First-principles data

* CuNiTe$_{2}$, slab model of the (10$\bar{1}$0) surface, ca. 7 Å thick: LDA density of states within about 0.2 eV of the Fermi energy 0.856 states/eV per atom
* AgIn (P-6m2), (11-20) surface, 4.8 Å film: LDA (remark: doubtful) density of states within about 0.2 eV of the Fermi energy 0.542 states/eV per atom
* Zr$_{2}$Ti$_{2}$VN$_{5}$ (#44): r2SCAN density of states within about 0.2 eV of the Fermi energy 0.418 states/eV per atom, electron spin polarization in an energy window around E$_{F}$ 11.17 %, largest local magnetic moment (spin contribution) 1.399 μB
* (0001) rhombohedral antimony surface (#166), 7.4 Å thick layer: LDA (remark: doubtful) density of states within about 0.2 eV of the Fermi energy 0.092 states/eV per atom